Computed values

1. α-cristobalite SiO₂ (101) with silanol number αOH = 4.9 nm⁻² (single silanols), O atom (in C2H6GaO3; bonded to H and O; accepting 2 H bonds from O, donating an H bond to O) of the adsorbed product of the step O-GaMe2* + O3 → O-GaMe(CH2-OOOH)* (earlier: GaMe3 binds at O-H and loses Me as CH4), adsorption density 0.61 nm⁻²: r2SCAN+rVV10 (remark: the product may have lower forms) length of the O–H bond 1.00 Å, oxygen–oxygen bond length 1.46 Å, min. accepted H-bond length (H···A, donor O) 1.81 Å, d(H···O) of the donated H-bond 1.63 Å, vertical distance above the highest heavy atom of the adsorbate-free surface 1.0 Å